According to PBEsol, the Pd impurity on the (111) surface of copper [Fm-3m, #225] (stepped (557) surface, no reconstruction, 12.4 Å wide terraces, close-packed A steps decorated with one Pd adatom every 7.6 Å) has a height above the unrelaxed step edge of -0.05 Å, an offset from the unrelaxed step edge towards the lower terrace of 2.10 Å and a shortest Pd-Cu distance of 2.48 Å.
At the PBEsol level, the H adatom on the (110) surface of wolfram [Im-3m, #229] (unreconstructed vicinal (5 4 -1), [1-11] step edges, 11.6 Å wide terraces, linear coverage of one H per 8.2 Å of step, step site with 2 terrace W and 1 edge W neighbours) shows a height above the unrelaxed step edge of 1.06 Å, an offset from the unrelaxed step edge towards the lower terrace of -1.80 Å and a shortest H-W distance of 1.91 Å.